At the rev-vdW-DF2 level, Ti(CH3)(NH)Cl3 adsorbed on TiN(100) exposing both N and Ti atoms shows a nearest-neighbour Ti_ads–N_surf distance of 2.27 Å, a shortest adsorbate-surface Ti-Ti bond length of 2.97 Å, a nearest-neighbour Cl_ads–Ti_surf distance of 2.44 Å, a nearest-neighbour N_ads–Ti_surf distance of 1.97 Å, a Ti-C bond length of the adsorbed species of 2.12 Å and a largest Ti-Cl bond length inside the adsorbate of 2.61 Å.